DFT results

Si diffusion along the coincidence interface of Ir(111) with Si-terminated 3C-SiC(111), 4:3 coincidence cell, rotation angle 30°, SiC strained by 1.9% and 1.9% by RPBE (remark: the same calculation in r2SCAN missed its lab check; an idealized interface) -> E_m(Si_Ir–V_Ir) along [-101] 1.91 eV, E_m(Si_Ir–V_Ir) along [1-21] 1.91 eV, energy barrier for Si interstitial or interstitialcy migration along [-101] 1.46 eV, energy barrier for Si interstitial or interstitialcy migration along [1-21] 1.46 eV